First-principles data

Within r2SCAN+rVV10, VTl2CsSe4 in I-42m is found to have a calculated direct band gap with SOC of 1.84 eV.

Within r2SCAN+rVV10, Ba6Sb2PN in P21/c is found to have a calculated direct band gap with SOC of 0.87 eV.

Within r2SCAN, Nb3Mg2Bi3O14 in R-3m is found to have a calculated direct band gap with SOC of 2.19 eV.

Within r2SCAN+rVV10, AgRaTeF in P4/nmm is found to have a calculated direct band gap with SOC of 1.58 eV.